Calculated properties

r2SCAN+SOC run on (110) Fr3Bi surface (space group Fm-3m), slab thickness = 13.3 Å (remark: doubtful: it includes the strain energy of another functional's geometry) finished: surface energy = 0.13 J m-2
HSEsol run on Hf3AlCN (space group P-3m1), neutral interstitial hafnium, simulation box of 48 atoms finished: density of states N(E) averaged over approximately E_F ± 0.4 eV = 0.278 states/eV per atom
vdW-DF2 run on Mg2SeI2, selenium-site antimony in a sheet, on 1 of 7 sublattice sites finished: ionisation energy = 5.85 eV
rMS-RPBEl run on (110) Hf2Ti3CN4 surface (space group I4mm), slab thickness = 8.7 Å (remark: doubtful: it includes the strain energy of another functional's geometry) finished: surface energy = 1.30 J m-2
DFT (PBEsol) run on Bi3InS6 (space group Cmc21), sulfur-site selenium (site 1 of 4), on 1 of 24 sublattice sites finished: energy of substitution = 0.18 eV
r2SCAN+rVV10 run on (101) V5Cr4Zn surface (space group P4/mmm), slab thickness = 11.4 Å finished: electron work function = 3.93 eV
r2SCAN meta-GGA run on TiCu2 (space group Cmcm), (100) surface, 15.7 Å film finished: surface energy = 2.35 J m-2
DFT (PBEsol) run on (11-20) NiB4 surface (space group R-3m), slab thickness = 7.2 Å finished: density of states N(E) averaged over approximately E_F ± 0.2 eV = 0.183 states/eV per atom
HSE06 hybrid DFT run on Ba3SrRu2O9 (space group P-3m1), ruthenium-site iridium, on 1 of 6 sublattice sites (remark: doubtful) finished: total spin moment per cell = 13 μ_B, largest local spin magnetic moment μ_spin = 2.094 μ_B
r2SCAN+D3(BJ)-ATM run on (100) Rb4IrO4 surface (space group I4/m), slab thickness = 4.1 Å (remark: not the ground state) finished: calculated energy gap = 0.21 eV
mBEEF run on tetragonal diiron boride (space group I4/mcm), boron-site aluminum, on 1 of 8 sublattice sites (remark: doubtful) finished: total spin moment per cell = 37.5 μ_B
MACE-MPA-0 (machine-learned potential) run on ordered Cd0.5Hg0.5S (space group R3m), mercury-site copper, on 1 of 7 sublattice sites finished: energy of substitution = 0.05 eV